{"formula": "trigonal zirconium titanium telluride ZrTi2Te6", "sg": "P-31m", "case": "Mo(Ti) center, substituted fraction x = 1/6", "xc": "MACE-MPA-0 (machine-learned potential)", "remark": "doubtful: it includes the strain energy of another functional's geometry", "substitutional energy [eV]": 1.8}